Simulation summary

compound	space group	case	method	remark	result
C	Fd-3m, #227	Al_C center, charge 0, spin 1/2, about C3v symmetry, nucleus: C with 4 C at 1.52 to 1.56 Å, 4.17 Å from the atom with the most spin, mean of 3 alike	DFT-HSE06	-	carbon-13 contact hyperfine coupling 0.91 MHz; b(¹³C) (where A∥ = a + 2b) 2.00 MHz; net spin within the atom's Voronoi cell 0.012 electrons; local p-channel spin population (PAW-sphere projection) 0.009 electrons
β-SiC	-	v_Si–O_C center, 3C polytype, charge -1, spin 1/2, about Cs symmetry, nucleus: C with 4 Si at 1.88 to 1.91 Å, 2.94 Å from the atom with the most spin, mean of 2 alike	DD-PBE0 on HSE06 geometries	-	carbon-13 contact hyperfine coupling 15.9 MHz; b(¹³C) (where A∥ = a + 2b) 3.83 MHz; net spin within the atom's Voronoi cell 0.035 electrons
alpha-quartz SiO2	P3221	C on Si's site next to C on Si's site, charge +1, spin 1/2, about C1 symmetry, nucleus: C with 3 O at 1.27 to 1.28 Å, part of the defect, 3.99 Å from the atom with the most spin	DFT-HSE06	-	carbon-13 contact hyperfine coupling 0.00 MHz; b(¹³C) (where A∥ = a + 2b) 0.29 MHz; net spin within the atom's Voronoi cell 0.000 electrons
c-Si	-	F_i–C_Si center, charge 0, spin 1/2, about Cs symmetry, nucleus: C with 4 Si at 1.95 to 2.01 Å, part of the defect, 1.95 Å from the atom with the most spin	PBEsol on HSE06 geometries	this charge is never the stable one; probably depends on the cell's size	carbon-13 contact hyperfine coupling 62.3 MHz; b(¹³C) (where A∥ = a + 2b) 0.58 MHz; net spin within the atom's Voronoi cell 0.025 electrons
wurtzite AlN	-	v_N–C_N center, charge +3, spin 1/2, about Cs symmetry, nucleus: C with 4 Al at 1.89 to 2.08 Å, part of the defect and with the most spin	DD-PBE0 on HSE06 geometries	-	carbon-13 contact hyperfine coupling 23.3 MHz; b(¹³C) (where A∥ = a + 2b) 55.5 MHz; net spin within the atom's Voronoi cell 0.639 electrons